DFT results

crystal & symmetry & system & method & remark & result \\
\hline
ZrO2 in the tetragonal P42/nmc phase with 6.25% strontium and 6.25% tungsten substitution on the cation sublattice & - & fully relaxed, single Zr28Sr2W2O64 SQS & hybrid DFT (HSE06) & not checked against measurements; the tetragonal cell is distorted, and is tetragonal only on average & calculated bandgap (counting any defect levels) 4.50 eV \\
amorphous phase of In-Ga-Zn-O with 3:2:1 cation stoichiometry & - & H atom (neighbours In at 1.79 Å (which has 4 O); nearest O at 2.65 and 2.85 Å) at an O vacancy holding one H (charge -1; as H on metal; the missing O was bonded to 2 In, 1 Ga and 1 Zn; nearest metals Ga at 2.1 Å, In at 2.1 Å, Zn at 2.5 Å, In at 2.5 Å and In at 3.6 Å) & DFT (r2SCAN) & such values missed their lab check, which had only other elements; a learned potential made the glass; metals trap two of the electrons, and in HSE06 such forms are almost never as stable as charge +1; includes a lasting rearrangement of the glass & ²H quadrupole coupling constant C_Q 0.054 MHz; ηQ 0.04 \\
amorphous Ga-Zn-O with Ga:Zn = 5:1 & - & O atom (bonded to 3 Ga; 2.89 Å from the defect) at an O vacancy holding one H (charge -1; as H on metal; the missing O was bonded to 2 Ga and 1 Zn; nearest metals Ga at 1.6 Å, Ga at 1.6 Å, Zn at 2.3 Å, Ga at 2.9 Å and Ga at 3.1 Å) & DFT (r2SCAN) & not checked against measurements; a learned potential made the glass; metals trap two of the electrons; without the cell's charged background, about 0.2 eV higher per unit of positive charge; with the core hole its sign may differ & initial-state contribution to the O 1s binding energy shift from the average over O atoms in the defect-free film 0.52 eV; initial-state ΔBE(O 1s) vs. the same atom without the defect -0.01 eV \\
bilayer of a-Al2O3 on top of a-InGaZn4O7 & - & Zn atom (bonded to 2 O at 2.00 to 2.15 Å and 1 Al at 2.77 Å; 1.2 Å from the defect's centre; 0.6 Å into the amorphous InGaZn4O7 from the interface) at an O vacancy (charge 0; 0.1 Å into the amorphous Al2O3 from the interface) in a stack & PBEsol ΔSCF on HSE06 geometries & atoms' shifts narrowly missed their lab check; one small model of the interface; includes a wider rearrangement of the stack & XPS binding-energy shift of Zn 2p from the same atom's defect-free value -0.09 eV; Zn 2p binding-energy shift excluding final-state screening, vs. the same atom with no defect 0.87 eV; Zn 2p ΔBE, final-state part (with defect minus without, same atom) -0.96 eV \\
amorphous In-Zn oxide (In:Zn = 1:3) & - & In atom (with a share of the trapped electrons; neighbours O at 2.09, 2.17 and 2.23 Å; nearest metal Zn at 2.62 Å; 2.74 Å from the defect) at interstitial H (charge -1; as a hydroxyl; nearest metals Zn at 2.3 Å, Zn at 2.5 Å, Zn at 2.7 Å, In at 2.7 Å and In at 2.7 Å) & LAK ΔSCF on r2SCAN geometries & not checked against measurements; a learned potential made the glass; it may ionize in a larger cell; metals trap two of the electrons, and in HSE06 such forms are almost never as stable as charge +1; without the cell's charged background, about 0.2 eV higher per unit of positive charge & In 3d chemical shift in binding energy, referenced to the average of all In sites in the defect-free film -0.57 eV \\
bare monoclinic-phase HfO2 (001) substrate & - & N atom (bonded to N) of intact adsorbed N2, surface coverage 0.95 nm⁻² & r2SCAN ΔSCF on r2SCAN+rVV10 geometries & not checked against measurements; the surface is metastable, as it has a lower form; less sure, as electrons probably drifted into a level that the hole pulls down & N 1s core-electron binding energy shift (ΔCEBE) relative to N bound to N in an isolated N2 molecule -2.07 eV; core-hole relaxation part of ΔEB(N 1s) w.r.t. N bound to a neighbouring N in gas-phase N2 -3.47 eV \\
amorphous SiO2 with a surface OH density of 4.1 nm⁻² & - & reaction O-H* + O-SnMe3* → (O)2SnMe2* + CH4 (later ligand exchange; following O-H* + SnMe4 → O-SnMe3* + CH4; the grafted Sn is bonded to one O of the surface), 1.45 nm² supercell & transition-state theory on RPBE//r2SCAN+rVV10 & r2SCAN+rVV10 missed its lab check on barriers; may be largely strain; one patch of a glass that a learned potential made & log10 of the barrier-crossing rate constant (k in s⁻¹) at 100 °C -11.5; log10 of the barrier-crossing rate constant (k in s⁻¹) at 200 °C -6.7; log10 of the barrier-crossing rate constant (k in s⁻¹) at 300 °C -3.6; log10 of the barrier-crossing rate constant (k in s⁻¹) at 400 °C -1.4 \\
glassy Ga2O3 & - & O atom (bonded to 3 Ga; 3.85 Å from the defect) at interstitial H (charge +1; as a hydroxyl; nearest metals Ga at 2.3 Å, Ga at 2.6 Å, Ga at 2.7 Å, Ga at 2.7 Å and Ga at 2.9 Å) & DFT (r2SCAN) & not checked against measurements; a learned potential made the glass; without the cell's charged background, about 0.2 eV higher per unit of positive charge; with the core hole its sign may differ & initial-state contribution to the O 1s binding energy shift from the average over O atoms in the defect-free film -0.02 eV; initial-state ΔBE(O 1s) vs. the same atom without the defect 0.04 eV \\
silicon & - & Au-Se pair (Au_Si–Se_Si), charge +2, spin 1/2, about Cs symmetry, nucleus: Si with 4 Si at 2.35 to 2.36 Å, 3.74 Å from the atom with the most spin & r2SCAN on HSE06 geometries & - & net unpaired spin inside the atomic Voronoi polyhedron 0.022 electrons \\
zircon-type ZrSiO4 & - & Ta incorporated on the Si sublattice & r2SCAN with HSE06 band edges & spin-orbit coupling matters here, and is left out; less sure for a partly filled d or f shell; the host's gap may be too narrow; this method missed its lab check & transition level ε(+/0) measured from the VBM 5.17 eV; transition level ε(+/0) measured down from the CBM 1.28 eV \\
the gas-phase protolysis MoBr4 + HCl → MoBr3Cl + HBr & - & - & ωB97X-D3(BJ) & - & R_Mo–Br (reacting bond in reactant 1) 2.36 Å; Mayer bond order (MBO) of the reactive Mo–Br bond in the first reactant 1.17; net charge on the Mo atom in reactant 1 by Hirshfeld partitioning 0.49 e; H–Cl bond length (reacting bond, second reactant) 1.28 Å; Mayer bond order of the reacting H-Cl bond in the second reactant 0.99 \\
ordered Ga0.125Al0.875N & Cm & Nb incorporated on the Ga sublattice, alloy with an ordered atomic arrangement & hybrid DFT (HSE06) & - & nearest-neighbour Nb–N distance, charge state +2 1.93 Å; Nb off-site displacement, q = +2 0.05 Å; nearest-neighbour Nb–N distance, charge state +1 1.96 Å; Nb off-site displacement, q = +1 0.16 Å; nearest-neighbour Nb–N distance, charge state 0 2.04 Å; Nb off-site displacement, q = 0 0.27 Å \\